Relaxed structures from a DFT study of Ca on Ga's site at the perfect basal screw dislocation in GaN (P63mc)

They can include metastable forms and reference structures, such as a clean host or a free molecule. Learned potentials proposed many of the starting structures, and made any amorphous part.

The defect in the perfect supercell (CaGa287N288, charge -1), relaxed in r2SCAN:
576
Lattice="16.5425 -15.5511 0 16.5425 15.5511 0 0 0 12.7345" pbc="T T T"
N 18.382 -13.363 0
Ga 14.707 -12.968 0
N 14.701 -11.005 0
N 20.248 -10.966 0
Ga 12.865 -10.372 0
Ga 18.381 -10.397 0
N 12.862 -8.416 0
N 18.381 -8.42 0
N 23.898 -8.415 0
Ga 9.188 -7.78 0
Ga 14.7 -7.774 0
Ga 20.217 -7.785 0
N 9.192 -5.828 0
N 14.703 -5.82 0
N 20.219 -5.826 0
N 25.733 -5.826 0
Ga 7.352 -5.188 0
Ga 12.865 -5.187 0
Ga 18.381 -5.191 0
Ga 23.896 -5.187 0
N 7.358 -3.237 0
N 12.869 -3.234 0
N 18.38 -3.236 0
N 23.891 -3.234 0
N 29.398 -3.237 0
Ga 3.733 -2.614 0
Ga 9.193 -2.596 0
Ga 14.706 -2.598 0
Ga 20.217 -2.598 0
Ga 25.729 -2.596 0
N 3.964 -0.736 0
N 9.211 -0.644 0
N 14.71 -0.645 0
N 20.216 -0.645 0
N 25.722 -0.643 0
N 31.237 -0.644 0
Ca 1.848 -0.057 -0.001
Ga 7.366 -0.011 0
Ga 12.873 -0.006 0
Ga 18.38 -0.007 0
Ga 23.888 -0.006 0
Ga 29.404 -0.006 0
N 7.361 1.948 0
N 12.872 1.947 0
N 18.38 1.945 0
N 23.888 1.948 0
N 29.401 1.951 0
Ga 3.684 2.624 0
Ga 9.194 2.585 0
Ga 14.707 2.586 0
Ga 20.217 2.584 0
Ga 25.728 2.587 0
N 9.196 4.541 0
N 14.707 4.538 0
N 20.217 4.535 0
N 25.729 4.54 0
Ga 7.356 5.18 0
Ga 12.868 5.176 0
Ga 18.381 5.177 0
Ga 23.892 5.176 0
N 12.865 7.126 0
N 18.381 7.126 0
N 23.895 7.126 0
Ga 9.192 7.771 0
Ga 14.703 7.763 0
Ga 20.215 7.774 0
N 14.697 9.707 0
N 20.217 9.725 0
Ga 12.866 10.363 0
Ga 18.381 10.395 0
N 18.384 12.361 0
Ga 14.703 12.952 0
N 15.615 -13.599 1.597
Ga 17.458 -12.927 1.595
N 11.941 -11.008 1.592
N 17.446 -10.965 1.614
Ga 15.614 -10.36 1.596
Ga 21.147 -10.359 1.596
N 10.107 -8.419 1.592
N 15.616 -8.404 1.592
N 21.143 -8.405 1.597
Ga 11.945 -7.78 1.592
Ga 17.462 -7.785 1.589
Ga 22.979 -7.776 1.592
N 6.441 -5.837 1.592
N 11.948 -5.826 1.592
N 17.461 -5.826 1.592
N 22.977 -5.822 1.592
Ga 10.109 -5.188 1.592
Ga 15.624 -5.189 1.592
Ga 21.138 -5.189 1.591
Ga 26.652 -5.188 1.592
N 4.615 -3.265 1.613
N 10.115 -3.236 1.592
N 15.625 -3.235 1.592
N 21.136 -3.235 1.591
N 26.645 -3.235 1.592
Ga 6.441 -2.593 1.598
Ga 11.95 -2.596 1.592
Ga 17.462 -2.599 1.591
Ga 22.973 -2.597 1.592
Ga 28.486 -2.596 1.593
N 6.502 -0.645 1.622
N 11.959 -0.643 1.592
N 17.463 -0.645 1.591
N 22.97 -0.644 1.591
N 28.474 -0.642 1.592
Ga 4.656 -0.015 1.597
Ga 10.12 -0.005 1.593
Ga 15.626 -0.007 1.591
Ga 21.134 -0.007 1.591
Ga 26.642 -0.005 1.591
Ga 32.131 -0.015 1.632
N 10.117 1.949 1.592
N 15.626 1.946 1.591
N 21.134 1.946 1.592
N 26.643 1.949 1.592
N 4.607 1.952 1.593
Ga 6.439 2.587 1.594
Ga 11.952 2.586 1.592
Ga 17.462 2.584 1.591
Ga 22.972 2.586 1.592
Ga 28.485 2.588 1.591
N 6.443 4.545 1.595
N 11.951 4.538 1.592
N 17.463 4.535 1.591
N 22.973 4.537 1.592
Ga 10.113 5.179 1.591
Ga 15.626 5.177 1.592
Ga 21.136 5.177 1.591
Ga 26.648 5.179 1.592
N 10.111 7.132 1.592
N 15.625 7.127 1.593
N 21.137 7.127 1.59
Ga 11.949 7.77 1.592
Ga 17.463 7.774 1.589
Ga 22.977 7.766 1.592
N 11.945 9.721 1.592
N 17.463 9.725 1.589
Ga 21.143 10.35 1.599
Ga 15.615 10.35 1.592
N 15.595 12.286 1.594
Ga 17.434 12.939 1.636
N 0.777 -0.733 1.821
N 18.38 -13.598 3.186
Ga 14.698 -12.964 3.184
N 14.695 -11.006 3.187
N 20.22 -11.005 3.183
Ga 12.861 -10.372 3.185
Ga 18.381 -10.359 3.19
N 12.863 -8.416 3.185
N 18.384 -8.404 3.189
N 23.899 -8.416 3.185
Ga 9.188 -7.781 3.184
Ga 14.701 -7.777 3.185
Ga 20.221 -7.774 3.186
N 9.193 -5.829 3.185
N 14.704 -5.822 3.185
N 20.219 -5.82 3.185
N 25.732 -5.827 3.184
Ga 7.354 -5.189 3.184
Ga 12.866 -5.188 3.184
Ga 18.38 -5.189 3.183
Ga 23.895 -5.187 3.184
N 7.365 -3.24 3.189
N 12.87 -3.235 3.184
N 18.38 -3.235 3.183
N 23.89 -3.234 3.184
N 29.396 -3.239 3.187
Ga 3.677 -2.599 3.181
Ga 9.197 -2.596 3.186
Ga 14.707 -2.598 3.183
Ga 20.217 -2.599 3.183
Ga 25.729 -2.596 3.184
N 3.68 -0.643 3.181
N 9.22 -0.644 3.193
N 14.711 -0.644 3.184
N 20.216 -0.645 3.183
N 25.722 -0.643 3.183
N 31.185 -0.644 3.215
Ga 1.816 -0.014 3.22
Ga 7.385 -0.001 3.2
Ga 12.873 -0.006 3.184
Ga 18.38 -0.007 3.183
Ga 23.887 -0.005 3.183
Ga 29.376 -0.001 3.196
N 12.872 1.947 3.184
N 18.38 1.945 3.183
N 23.888 1.948 3.183
N 7.366 1.954 3.189
N 29.394 1.954 3.186
Ga 3.675 2.583 3.178
Ga 9.199 2.59 3.185
Ga 14.708 2.585 3.183
Ga 20.217 2.585 3.183
Ga 25.727 2.587 3.183
N 9.198 4.543 3.185
N 14.707 4.537 3.183
N 20.217 4.537 3.183
N 25.728 4.54 3.184
Ga 7.358 5.18 3.185
Ga 12.869 5.177 3.183
Ga 18.38 5.177 3.183
Ga 23.892 5.177 3.184
N 12.867 7.128 3.184
N 18.379 7.127 3.182
N 23.894 7.128 3.185
Ga 9.193 7.771 3.184
Ga 14.705 7.766 3.186
Ga 20.219 7.762 3.185
N 14.7 9.714 3.188
N 20.223 9.707 3.188
Ga 12.865 10.362 3.185
Ga 18.385 10.35 3.19
N 18.392 12.286 3.203
Ga 14.695 12.958 3.184
N 15.62 -13.602 4.776
Ga 17.461 -12.962 4.774
N 11.939 -11.007 4.777
N 17.459 -11.004 4.779
Ga 15.621 -10.372 4.776
Ga 21.139 -10.372 4.774
N 10.106 -8.418 4.776
N 15.622 -8.415 4.776
N 21.14 -8.415 4.776
Ga 11.945 -7.78 4.776
Ga 17.461 -7.776 4.777
Ga 22.977 -7.78 4.776
N 6.435 -5.831 4.776
N 11.948 -5.827 4.776
N 17.461 -5.822 4.777
N 22.975 -5.825 4.775
Ga 10.11 -5.189 4.776
Ga 15.623 -5.187 4.776
Ga 21.137 -5.187 4.776
Ga 26.651 -5.188 4.776
N 4.602 -3.237 4.778
N 10.118 -3.237 4.777
N 15.625 -3.234 4.775
N 21.135 -3.234 4.776
N 26.643 -3.237 4.777
Ga 6.437 -2.596 4.775
Ga 11.953 -2.597 4.777
Ga 17.463 -2.598 4.775
Ga 22.972 -2.597 4.775
Ga 28.482 -2.596 4.777
N 0.913 -0.645 4.818
N 6.445 -0.642 4.778
N 11.962 -0.644 4.778
N 17.464 -0.645 4.775
N 22.968 -0.644 4.774
N 28.46 -0.644 4.785
Ga 4.6 -0.006 4.771
Ga 10.126 -0.003 4.781
Ga 15.628 -0.006 4.775
Ga 21.133 -0.006 4.774
Ga 26.634 -0.004 4.779
Ga 32.16 -0.012 4.777
N 15.626 1.946 4.775
N 21.134 1.946 4.775
N 4.601 1.951 4.775
N 10.119 1.95 4.777
N 26.64 1.95 4.777
Ga 6.436 2.588 4.775
Ga 11.954 2.588 4.776
Ga 17.463 2.584 4.775
Ga 22.971 2.586 4.775
Ga 28.482 2.589 4.777
N 6.437 4.544 4.776
N 11.953 4.54 4.776
N 17.463 4.535 4.775
N 22.973 4.537 4.775
Ga 10.114 5.18 4.776
Ga 15.625 5.175 4.776
Ga 21.136 5.175 4.776
Ga 26.646 5.18 4.776
N 10.112 7.133 4.776
N 15.623 7.125 4.777
N 21.138 7.124 4.777
Ga 11.95 7.771 4.776
Ga 17.461 7.765 4.777
Ga 22.974 7.77 4.776
N 11.945 9.722 4.777
N 17.459 9.712 4.779
Ga 15.624 10.364 4.775
Ga 21.138 10.363 4.776
N 15.621 12.314 4.774
Ga 17.465 12.958 4.778
N 18.384 -13.592 6.367
Ga 14.702 -12.967 6.367
N 14.699 -11.009 6.367
N 20.221 -11.005 6.367
Ga 12.864 -10.372 6.367
Ga 18.38 -10.371 6.367
N 12.864 -8.417 6.367
N 18.381 -8.414 6.367
N 23.898 -8.416 6.367
Ga 9.188 -7.78 6.367
Ga 14.703 -7.78 6.367
Ga 20.22 -7.78 6.367
N 9.191 -5.828 6.367
N 14.705 -5.825 6.367
N 20.218 -5.824 6.367
N 25.731 -5.827 6.367
Ga 7.352 -5.188 6.367
Ga 12.867 -5.189 6.367
Ga 18.381 -5.187 6.367
Ga 23.893 -5.189 6.367
N 7.36 -3.236 6.367
N 12.872 -3.236 6.367
N 18.381 -3.233 6.367
N 23.888 -3.236 6.367
N 29.403 -3.236 6.367
Ga 3.677 -2.596 6.367
Ga 9.195 -2.596 6.367
Ga 14.708 -2.597 6.367
Ga 20.218 -2.597 6.367
Ga 25.726 -2.597 6.367
N 3.686 -0.641 6.367
N 9.201 -0.642 6.367
N 14.714 -0.644 6.367
N 20.216 -0.644 6.367
N 25.712 -0.644 6.367
N 31.229 -0.643 6.367
Ga 1.844 0.003 6.367
Ga 7.359 -0.004 6.367
Ga 12.878 -0.005 6.367
Ga 18.38 -0.007 6.367
Ga 23.882 -0.005 6.367
Ga 29.397 -0.006 6.367
N 12.874 1.948 6.367
N 18.38 1.945 6.367
N 23.886 1.948 6.367
N 7.36 1.952 6.367
N 29.4 1.951 6.367
Ga 3.679 2.588 6.367
Ga 9.195 2.588 6.367
Ga 14.709 2.585 6.367
Ga 20.217 2.583 6.367
Ga 25.724 2.589 6.367
N 9.195 4.543 6.367
N 14.708 4.536 6.367
N 20.218 4.534 6.367
N 25.726 4.541 6.367
Ga 7.355 5.18 6.367
Ga 12.871 5.179 6.367
Ga 18.381 5.175 6.367
Ga 23.89 5.178 6.367
N 12.868 7.13 6.367
N 18.382 7.124 6.367
N 23.893 7.13 6.367
Ga 9.192 7.771 6.367
Ga 14.706 7.771 6.367
Ga 20.219 7.768 6.367
N 14.703 9.721 6.367
N 20.22 9.718 6.367
Ga 12.866 10.363 6.367
Ga 18.38 10.361 6.367
N 18.384 12.307 6.367
Ga 14.703 12.957 6.367
N 0.913 -0.645 7.916
N 28.46 -0.644 7.95
N 15.62 -13.602 7.959
Ga 17.461 -12.962 7.96
N 11.939 -11.007 7.957
N 17.459 -11.004 7.956
Ga 15.621 -10.372 7.959
Ga 21.138 -10.372 7.96
N 10.106 -8.418 7.958
N 15.622 -8.415 7.959
N 21.14 -8.415 7.958
Ga 11.945 -7.78 7.959
Ga 17.461 -7.776 7.958
Ga 22.977 -7.78 7.959
N 6.435 -5.831 7.958
N 11.948 -5.827 7.959
N 17.461 -5.822 7.958
N 22.975 -5.825 7.959
Ga 10.11 -5.189 7.958
Ga 15.623 -5.187 7.959
Ga 21.137 -5.187 7.958
Ga 26.651 -5.188 7.958
N 4.602 -3.237 7.956
N 10.118 -3.237 7.957
N 15.625 -3.234 7.959
N 21.135 -3.234 7.959
N 26.643 -3.237 7.958
Ga 6.437 -2.596 7.959
Ga 11.953 -2.597 7.958
Ga 17.463 -2.598 7.96
Ga 22.972 -2.597 7.959
Ga 28.482 -2.596 7.958
N 6.445 -0.642 7.956
N 11.962 -0.644 7.956
N 17.464 -0.645 7.96
N 22.968 -0.644 7.96
Ga 4.6 -0.006 7.963
Ga 10.126 -0.003 7.953
Ga 15.628 -0.006 7.96
Ga 21.133 -0.006 7.96
Ga 26.634 -0.004 7.955
Ga 32.16 -0.012 7.957
N 15.626 1.946 7.959
N 21.134 1.946 7.96
N 4.601 1.951 7.959
N 10.119 1.95 7.957
N 26.64 1.95 7.958
Ga 6.436 2.588 7.959
Ga 11.954 2.588 7.958
Ga 17.463 2.584 7.96
Ga 22.971 2.585 7.96
Ga 28.482 2.589 7.957
N 6.437 4.544 7.958
N 11.953 4.54 7.958
N 17.463 4.535 7.959
N 22.973 4.537 7.959
Ga 10.114 5.18 7.958
Ga 15.625 5.175 7.959
Ga 21.136 5.175 7.958
Ga 26.647 5.18 7.959
N 10.112 7.133 7.958
N 15.623 7.125 7.958
N 21.138 7.124 7.957
Ga 11.95 7.771 7.959
Ga 17.461 7.765 7.958
Ga 22.974 7.77 7.959
N 11.945 9.722 7.958
N 17.459 9.712 7.956
Ga 15.624 10.363 7.96
Ga 21.138 10.363 7.959
N 15.621 12.314 7.96
Ga 17.465 12.958 7.957
N 18.38 -13.598 9.548
N 14.695 -11.006 9.548
Ga 12.861 -10.372 9.55
Ga 18.381 -10.359 9.544
N 18.384 -8.404 9.546
N 23.899 -8.416 9.55
Ga 14.701 -7.776 9.55
Ga 20.221 -7.774 9.549
N 14.704 -5.822 9.55
N 20.219 -5.82 9.55
N 7.365 -3.24 9.545
N 29.396 -3.24 9.548
Ga 9.197 -2.596 9.548
N 9.22 -0.644 9.541
N 31.184 -0.644 9.519
Ga 1.816 -0.014 9.514
Ga 7.385 -0.001 9.534
Ga 29.376 -0.001 9.539
N 7.366 1.954 9.545
N 29.394 1.954 9.548
Ga 9.199 2.59 9.549
N 9.198 4.543 9.549
Ga 7.358 5.18 9.55
N 23.894 7.128 9.55
Ga 14.705 7.766 9.549
Ga 20.219 7.762 9.549
N 14.7 9.714 9.546
N 20.223 9.706 9.546
Ga 18.385 10.35 9.545
N 18.392 12.286 9.531
Ga 14.698 -12.964 9.55
N 20.22 -11.005 9.551
N 12.862 -8.416 9.55
Ga 9.188 -7.781 9.551
N 9.193 -5.829 9.55
N 25.732 -5.827 9.551
Ga 7.354 -5.189 9.55
Ga 12.866 -5.188 9.551
Ga 18.38 -5.189 9.552
Ga 23.895 -5.187 9.55
N 12.87 -3.234 9.551
N 18.38 -3.235 9.551
N 23.89 -3.234 9.55
Ga 3.677 -2.599 9.553
Ga 14.707 -2.598 9.551
Ga 20.217 -2.599 9.552
Ga 25.729 -2.596 9.551
N 3.68 -0.643 9.553
N 14.71 -0.644 9.551
N 20.216 -0.645 9.552
N 25.722 -0.643 9.551
Ga 12.873 -0.006 9.55
Ga 18.38 -0.007 9.552
Ga 23.887 -0.005 9.552
N 12.872 1.947 9.55
N 18.38 1.945 9.551
N 23.888 1.948 9.551
Ga 3.675 2.583 9.556
Ga 14.708 2.585 9.551
Ga 20.217 2.585 9.552
Ga 25.727 2.587 9.551
N 14.707 4.537 9.551
N 20.218 4.537 9.551
N 25.728 4.54 9.551
Ga 12.869 5.177 9.551
Ga 18.38 5.177 9.552
Ga 23.892 5.177 9.551
N 12.867 7.128 9.551
N 18.379 7.126 9.552
Ga 9.193 7.771 9.55
Ga 12.865 10.362 9.55
Ga 14.695 12.958 9.55
N 17.319 14.817 10.912
N 15.615 -13.599 11.138
Ga 17.457 -12.927 11.139
N 11.941 -11.008 11.143
N 17.446 -10.965 11.12
Ga 15.614 -10.359 11.139
Ga 21.147 -10.359 11.138
N 10.107 -8.419 11.143
N 15.616 -8.404 11.143
N 21.143 -8.404 11.137
Ga 11.945 -7.78 11.143
Ga 17.462 -7.785 11.145
Ga 22.979 -7.776 11.142
N 6.441 -5.837 11.142
N 11.948 -5.826 11.143
N 17.461 -5.826 11.143
N 22.977 -5.822 11.143
Ga 10.109 -5.188 11.143
Ga 15.624 -5.189 11.142
Ga 21.138 -5.189 11.144
Ga 26.652 -5.188 11.142
N 4.615 -3.265 11.122
N 10.115 -3.236 11.142
N 15.625 -3.235 11.143
N 21.136 -3.235 11.143
N 26.645 -3.235 11.142
Ga 6.441 -2.593 11.137
Ga 11.95 -2.596 11.143
Ga 17.462 -2.599 11.143
Ga 22.973 -2.597 11.143
Ga 28.486 -2.596 11.142
N 6.502 -0.645 11.113
N 11.959 -0.643 11.142
N 17.463 -0.645 11.143
N 22.97 -0.644 11.143
N 28.474 -0.642 11.143
Ga 4.656 -0.015 11.137
Ga 10.12 -0.005 11.141
Ga 15.626 -0.007 11.143
Ga 21.134 -0.007 11.143
Ga 26.642 -0.005 11.144
Ga 32.131 -0.015 11.102
N 10.117 1.949 11.142
N 15.626 1.946 11.143
N 21.134 1.946 11.143
N 26.643 1.949 11.143
N 4.607 1.952 11.141
Ga 6.439 2.587 11.141
Ga 11.952 2.586 11.143
Ga 17.462 2.584 11.143
Ga 22.972 2.586 11.143
Ga 28.485 2.588 11.144
N 6.443 4.545 11.14
N 11.951 4.538 11.142
N 17.463 4.535 11.143
N 22.973 4.537 11.143
Ga 10.113 5.179 11.143
Ga 15.626 5.177 11.142
Ga 21.136 5.177 11.144
Ga 26.648 5.179 11.143
N 10.111 7.132 11.143
N 15.625 7.127 11.142
N 21.137 7.127 11.144
Ga 11.949 7.77 11.143
Ga 17.463 7.774 11.145
Ga 22.977 7.766 11.143
N 11.945 9.721 11.143
N 17.463 9.725 11.146
Ga 15.615 10.35 11.143
Ga 21.143 10.35 11.135
N 15.595 12.286 11.14
Ga 17.434 12.938 11.099
